- HfS2, sheet, on the lattice of PtS2: PET-OMAD-S (machine-learned potential) lowest ω_opt(Γ) (< 0 if imaginary) 141.2 cm-1
- Si3Ge3N8 (C2): PET-MAD-S 1.6 (machine-learned potential) lowest ω_opt(Γ) (< 0 if imaginary) 183.5 cm-1
- orthorhombic Rb2NiTe2 (Immm), +3% shear deformation between [100] and [010]: PBE lowest ω_opt(Γ) (< 0 if imaginary) 38.79 cm-1
- tetragonal Rb2Mg2SbBi (P4mm): PET-MAD-S 1.6 (machine-learned potential) lowest ω_opt(Γ) (< 0 if imaginary) 59.83 cm-1
- fluorite calcium fluoride, +1% isotropic strain within the (001) plane: WC lowest ω_opt(Γ) (< 0 if imaginary) 250.8 cm-1
- B2PN, sheet, -1.5% biaxial strain in its plane: WC lowest ω_opt(Γ) (< 0 if imaginary) 30.09 cm-1
- tetragonal Fe2Co2Ni (I4mm): MACE-MPA-0 (machine-learned potential) lowest ω_opt(Γ) (< 0 if imaginary) 156.4 cm-1
- rhombohedral ordered PbS0.5Se0.5 (R-3m), +4.5% isotropic strain within the (0001) plane: PBE lowest ω_opt(Γ) (< 0 if imaginary) -56.91 cm-1
- rhombohedral ordered Hg0.5Zn0.5S0.5Se0.5 (R3m): Stillinger-Weber (force field) lowest ω_opt(Γ) (< 0 if imaginary) 74.98 cm-1
- α-lithium aluminum oxide, at p = 12 GPa: PBE lowest ω_opt(Γ) (< 0 if imaginary) 306.4 cm-1, direction-averaged optical dielectric constant 3.079, direction-averaged n(0) 1.755, ne − no -0.054; vs measured: LiAlO2 (orthorhombic, Pna21) at ambient pressure: refractive index 1.604 (at 589 nm, least principal value)
- Sn2GePb (P3m1): PBE lowest ω_opt(Γ) (< 0 if imaginary) 22.78 cm-1
- rhombohedral Ge4Si3C3 (R3m): GFN1-xTB (tight binding) lowest ω_opt(Γ) (< 0 if imaginary) -498.2 cm-1
- hexagonal Cd2In2O5 (P6_3/mmc): MACE-MPA-0 (machine-learned potential) lowest ω_opt(Γ) (< 0 if imaginary) 20.72 cm-1
- tetragonal ZnBi2O6 (P4_2/mnm): SevenNet-l3i5 (machine-learned potential) lowest ω_opt(Γ) (< 0 if imaginary) 56.51 cm-1
- SiSH2 (P4/mmm): PBE lowest ω_opt(Γ) (< 0 if imaginary) -113.3 cm-1
- monoclinic ordered Sn0.5Si0.5O2 (Pc): PBEsol lowest ω_opt(Γ) (< 0 if imaginary) 57.75 cm-1